According to RPBE//rev-vdW-DF2, Ta(NH3)Cl4 adsorbed on N-terminated ε-TaN(10-11) (remark: the same calculation in rev-vdW-DF2 missed its lab check; some starts fell apart, so it may be short-lived) has an E$_{form}$ using solid Ta and HCl, NH$_{3}$ and H$_{2}$ gases as references of -6.10 eV.